Simulation summary

PbZnTe$_{2}$ (space group P3m1, trigonal)
functional: r2SCAN
directionally averaged hole effective mass (harmonic mean): 0.222 m0

TiSi (space group P4/mmm), on the lattice of TiAl
functional: PET-MAD-S 1.6 (machine-learned potential)
remark: without LO-TO splitting
highest Γ-point phonon frequency: 242 cm⁻¹